First-principles data

PET-MAD-S 1.6 (machine-learned potential) run on LaCuAs (P6₃/mmc), in the LaAgAs lattice (remark: without LO-TO splitting) finished: highest zone-center phonon frequency = 120 cm⁻¹
HSE06 run on Au2Al (P63/mmc) (remark: doubtful: it relaxed to a cell whose proportions differ from the given one's by over 8%) finished: lowest optical phonon at the zone centre (negative if imaginary) = 38.14 cm⁻¹
SevenNet-0 (machine-learned potential) run on LaHSe2 (P21/m) (remark: without LO-TO splitting) finished: highest zone-center phonon frequency = 2367 cm⁻¹
r²SCAN run on MgCd₂S₃ (P-3m1), (0001)-plane biaxial strain: +1.5% finished: calculated band gap = 1.43 eV
r²SCAN run on MgNiP (P-6m2) finished: formation energy = -0.62 eV per atom
PBEsol run on Ti₂SnN (P6₃/mmc) finished: formation energy = -1.23 eV per atom
PBEsol run on Rb₂PbCd₂Se₄ (C2/m) (remark: without LO-TO splitting) finished: highest zone-center phonon frequency = 198 cm⁻¹
PBEsol run on ZnAlPSe (R3m) finished: elastic constant C13 = 42.68 GPa, elastic constant C33 = 142.5 GPa, elastic constant C44 = 32.87 GPa, Poisson's ratio (Hill average) = 0.287, longitudinal speed of sound in a polycrystal = 5.651 km/s, transverse speed of sound in a polycrystal = 3.087 km/s
HSE06 run on ZrGaInAl (Pmmm) finished: lowest optical phonon at the zone centre (negative if imaginary) = 108.6 cm⁻¹
B3LYP run on delafossite YCuO₂ (R-3m), (0001)-plane biaxial strain: +0.8% finished: calculated smallest direct gap = 4.705 eV
SCAN+rVV10 run on ordered Rb₀.₇₅K₀.₂₅I (Cmmm), (001)-plane biaxial strain: -1% finished: calculated smallest direct gap = 4.423 eV
PBEsol run on WV₂C₂Si (P6₃/mmc), in the WTi₂C₂Si lattice (remark: doubtful) finished: resistivity from phonons at 300 K (in the basal plane) = 56.42 μΩ cm, resistivity from phonons at 300 K (along c) = 106.6 μΩ cm, electron-phonon coupling constant λ = 1.085, electrons' mean free path at 300 K = 1.460 nm
PBEsol run on HfTe (I41md), +2.25% shear strain between [110] and [001] (remark: without LO-TO splitting) finished: highest zone-center phonon frequency = 190 cm⁻¹
r2SCAN+D3(BJ)-ATM run on ordered Cd₀.₈Hg₀.₂S₀.₈Te₀.₂ (I-4m2) (remark: doubtful) finished: hole mass (harmonic mean over directions) = 0.593 m_e
PBEsol run on CsVOCl₄ (C2) (remark: doubtful) finished: mean electron effective mass = 2.76 electron masses
MACE-MPA-0 (machine-learned potential) run on Ba3SrTaNbS9 (P3m1) finished: lowest optical phonon at the zone centre (negative if imaginary) = -87.18 cm⁻¹